First-principles data

## CeCu₃Mn₄O₁₂ [Im3̄, #204]
r²SCAN+U results
G: 87.3 GPa
Young's modulus of elasticity: 230 GPa
lateral contraction ratio ν: 0.32
crystallographic density D_x: 6.28 g cm⁻³
hydrostatic bulk modulus: 213 GPa
universal elastic anisotropy (A_U): 0.13

## C₈H₃₂N₄O₁₆P₄ [P1̄, #2]
r²SCAN results
r2SCAN band gap before spin-orbit correction: 6.29 eV

## K₂Zn(SeO₄)₂·6H₂O [P2₁/c, #14]
r²SCAN results
magnitude of e²qQ/h at the Zn site: 12.2 MHz
highest-frequency Zn NQR line: 3.65 MHz
principal EFG component V_zz at the Se site: -1.65 ×10²¹ V/m²
selenium electric field gradient (EFG) asymmetry parameter: 0.66

## Zr₄InC₂P [P6̄m2, #187]
r²SCAN results
optical absorption per unit volume of a small spherical particle in water between 400 and 700 nm: 15 μm²/μm³
optical absorption per unit volume of a small spherical particle in water between 700 and 1350 nm: 5.6 μm²/μm³

## Ni4Pd [Immm]
r²SCAN results
single-crystal elastic constant C44: 130 GPa
single-crystal elastic constant C55: 69.6 GPa
single-crystal elastic constant C66: 129 GPa

## Y6CoBi2 [Imm2]
r²SCAN+rVV10 results
net spin moment: 0.42 μB per atom

## CaAu₂GaSn [P4/nmm, #129]
r²SCAN results
electron occupation of the 5d subshell per gold atom: 9.6
DOS-weighted average of E − E_F over occupied Au 5d states: -5.16 eV
electron occupation of the 4s subshell per gallium atom: 1.4
DOS-weighted average of E − E_F over occupied Ga 4s states: -6.79 eV
electron occupation of the 4p subshell per gallium atom: 2.7
DOS-weighted average of E − E_F over occupied Ga 4p states: -3.18 eV

## neptunium tetrachloride [I4₁/amd, #141]
r²SCAN+U results
principal EFG component V_zz at the Cl site: 6.31 ×10²¹ V/m²
chlorine electric field gradient (EFG) asymmetry parameter: 0.47
magnitude of e²qQ/h at the Cl site: 12.5 MHz
highest-frequency Cl NQR line: 6.45 MHz

## RbZn2(HPO4)(PO4) [P-1]
r²SCAN results
single-crystal elastic constant C11: 66.2 GPa
single-crystal elastic constant C12: 28.5 GPa
single-crystal elastic constant C13: 32.1 GPa
single-crystal elastic constant C22: 65.9 GPa
single-crystal elastic constant C23: 33.9 GPa
single-crystal elastic constant C33: 69.3 GPa

## KCaBO3 [C2/m]
r²SCAN results
valence-band separation E_v1 − E_v2: 0.05 eV

## Mo₂RhPt₅ [Amm2, #38]
r²SCAN results
N(E_F) with SOC: 0.63 per eV per atom

## Ba4RhO [Cmcm]
r²SCAN results
electron occupation of the 5p subshell per barium atom: 5.9
DOS-weighted average of E − E_F over occupied Ba 5p states: -14.19 eV
electron occupation of the 4d subshell per rhodium atom: 9.1
DOS-weighted average of E − E_F over occupied Rh 4d states: -1.72 eV
electron occupation of the 2p subshell per oxygen atom: 5.2
DOS-weighted average of E − E_F over occupied O 2p states: -3.99 eV

## K₂Zn₂MnTe₄ [C2/m, #12]
r²SCAN+rVV10 results
heat of formation: -0.79 eV per atom

## BaMgZn₂Al [I4̄m2, #119]
r²SCAN results
d ln μ/d ln V of the magnetic moment μ: -0.37
hydrostatic bulk modulus: 43.8 GPa

## KGaAl2Br8 [R-3]
r²SCAN+rVV10 shifted to the HSE06 gap results
refractive index in the long-wavelength limit: 1.84
high-frequency dielectric constant ε_∞: 3.38
refractive index at 589 nm: 1.88
birefringence in the long-wavelength limit: 0.009
double refraction for 589 nm light: 0.011
constringence: 25

## TiTaPt₆ [P4/mmm, #123]
r²SCAN results
largest on-site spin moment (sphere-integrated): 0.51 μB